{"formula": "ruthenium monoaluminide (RuAl)", "sg": "Pm-3m, #221", "case": "isolated [110] wire in vacuum, 1.2 nm in diameter,, 36-atom Al18Ru18 repeat unit", "xc": "PBEsol on rescaled r²SCAN geometries", "remark": "functionals differ widely on its moments", "highest atom-resolved magnetic moment [μB]": 0.46, "lowest signed atom-resolved magnetic moment (positive along the largest moment) [μB]": -0.42, "Σμ_i over all atoms in the 36-atom cell [μB]": 0.96}
{"formula": "transition state of the gas-phase ligand exchange Mo(N(CH3)2)4 + BH3 → MoH(N(CH3)2)3 + BH2N(CH3)2", "case": "step 2 of the 2-step triplet mechanism", "xc": "ωB97X-D3(BJ)", "distance between the Mo and N atoms whose bond is broken in the reaction [angstrom]": 3.05, "Mayer bond order for the molybdenum–nitrogen bond that undergoes cleavage in the reaction": 0.05, "distance between the B and H atoms whose bond is broken in the reaction [angstrom]": 1.36, "Mayer bond order for the boron–hydrogen bond that undergoes cleavage in the reaction": 0.56, "Mo–H separation for the bond created by the reaction [angstrom]": 1.85, "Mo–H Mayer BO (bond made in the reaction)": 0.38}
{"formula": "the gas-phase reaction SiH3(NEtMe) → SiH3 + NEtMe", "xc": "a collision-limit estimate on ωB97M(2)//PBE0-D3(BJ)", "remark": "not checked against measurements", "log10(k∞,max/s⁻¹) at 200 °C": -22.8, "log10(k∞,max/s⁻¹) at 300 °C": -15.6, "log10(k∞,max/s⁻¹) at 400 °C": -10.5}
{"formula": "reaction HCOOH* → HCO* + OH* on Ru(10-15) precovered with 0.6 cymene per nm²", "case": "1.69 nm² cell, cymene: p-cymene", "xc": "harmonic transition-state theory on r²SCAN+rVV10//rev-vdW-DF2", "remark": "the same calculation in rev-vdW-DF2 missed its lab check on clean surfaces' barriers; the search may have missed a lower arrangement of the layer; any barrier to entering the layer is left out", "log10 of the reactive sticking coefficient at 300 °C, neglecting site blocking by the layer": 0.0}
{"formula": "clean TiN(100) surface", "case": "surface Ti atom (bonded to 5 N, and to N of the adsorbate; 0.1 Å below the adsorbate-free surface's top heavy atom; one of 2 alike) beside reacted NF3 (split into N (on N and Ti) and 3 × F (on Ti)), adsorption density 0.86 nm⁻²", "xc": "PBEsol ΔSCF on r²SCAN+rVV10 geometries", "remark": "its lab check passed, but had no case like this; its calibration, in a metal, may not carry over; other products may be lower", "Fermi-referenced Ti 2p3/2 XPS binding energy calibrated to a single measured peak [eV]": 454.85}
{"formula": "oxidation of the Si–Ge bond in the SiGe cluster model Si(GeH3)2(OH)-GeH3 by H2O2 in aqueous solution", "case": "3 extra explicit H2O, [etchant] = 1 M, multistep oxidation pathway", "xc": "ωB97M-V/SMD//B3LYP-D4", "remark": "this method missed its lab check; the change with temperature is unreliable; ωB97M-V's barriers for Ge and SiGe are far above those from measured etch rates", "Gibbs free energy of activation ΔG‡ at 80 °C for the greatest climb from the reactants or any previously reached minimum [kJ/mol]": 101.7, "log10 of the per-bond transition state theory rate in s⁻¹ at 80 °C in 1 M etchant": -2.2}
{"formula": "amorphous SiO2 with 4.1 OH per nm²", "case": "reaction O-H* + HfCl4 → O-HfCl3* + HCl at a full inhibitor layer of (3-aminopropyl)triethoxysilane (bound by APTES + H* → SiC7H18NO2* + C2H6O; 1.4 per nm²), less one molecule per cell,, 1.45 nm² cell", "xc": "r²SCAN+rVV10", "remark": "not checked against measurements; one patch of a glass that a learned potential made; the slab has a lower form", "saddle-point energy relative to the isolated reactants [eV]": -0.99, "activation energy Ea referenced to the adsorbed state [eV]": 0.84, "change in transition-state energy due to the inhibitor (inhibited − uninhibited, most favorable site on each) [eV]": -0.26, "reaction energy to the adsorbed products, relative to the separated reactants [eV]": -1.10, "overall reaction energy, separated reactants to separated products [eV]": -0.89}
{"formula": "nickel monoaluminide (NiAl)", "sg": "Pm-3m, #221", "case": "substrate-free layer, 0.74 nm thick, parallel to the (111) plane, 9 atomic planes, top and bottom surfaces terminated by aluminum", "xc": "DFT (r2SCAN)", "electronic density of states at the Fermi energy, N(EF) [states/(eV atom)]": 0.574}